* dissociative attachment of a free electron to MoCl₂ (gas phase, products MoCl⁻ and Cl): r²SCAN-D4//ωB97X-D3(BJ) (remark: not checked against measurements; a ground state's spin is unsure) 0 K thermochemical threshold energy 2.79 eV
* gas-phase dissociative electron attachment e⁻ + AlMe2(StBu) → AlMe2⁻ + StBu: r²SCAN-D4//ωB97X-D3(BJ) (remark: not checked against measurements) 0 K thermochemical threshold energy 3.10 eV
* gas-phase dissociative electron attachment e⁻ + CH2(SiMe3)2 → CH2SiMe3⁻ + SiMe3, parent molecule: bis(trimethylsilyl)methane: B2GP-PLYP-D3(BJ)//ωB97X-D3(BJ) (remark: not checked against measurements) 0 K thermochemical threshold energy 3.10 eV
* gas-phase ion-pair formation e⁻ + SnMe3(OSiH3) → SnMe3⁺ + SiH3O⁻ + e⁻: ωB97M-V//ωB97X-D3(BJ) (remark: not checked against measurements) 0 K thermochemical threshold energy 7.50 eV
* gas-phase ion-pair formation e⁻ + MgCp(SH) → Mg(SH)⁺ + Cp⁻ + e⁻: ωB97M-V//ωB97X-D3(BJ) (remark: not checked against measurements) 0 K thermochemical threshold energy 9.02 eV
* the gas-phase dissociative ionization e⁻ + NO3 → NO2⁺ + O + 2 e⁻, parent molecule: the neutral radical of the nitrato ligand: B2GP-PLYP-D3(BJ)//ωB97X-D3(BJ) (remark: not checked against measurements) 0 K thermochemical threshold energy 11.40 eV
* dissociative attachment process e + WSCl₂ → Cl⁻ + WSCl in the gas phase: ωB97M-V//ωB97X-D3(BJ) (remark: not checked against measurements; a ground state's spin is unsure) 0 K thermochemical threshold energy 0.96 eV
* the gas-phase dissociative ionization e⁻ + WHF4 → WF4 + H⁺ + 2 e⁻: PBE0-D3(BJ)//ωB97X-D3(BJ) (remark: not checked against measurements) 0 K thermochemical threshold energy 16.00 eV